Computed values

- adsorbed Si3H8 → adsorbed SiH3SiHSiH3 + adsorbed H on Co/Si-terminated CoSi(100) bearing 3.2 Me-amd ligands per nm², 1.56 nm² cell, Me-amd: N,N'-dimethylacetamidinate: r2SCAN+rVV10//rev-vdW-DF2 (remark: the same calculation in rev-vdW-DF2 missed its lab check on clean surfaces' barriers; the layer rearranges into a lower form than its reference; the layer has a lower arrangement that the search missed; the barrier may be far too high, as the path may not begin at the reactant's lowest pose; the slab's lower magnetic state isn't used) reverse barrier referenced to the products adsorbed separately 0.39 eV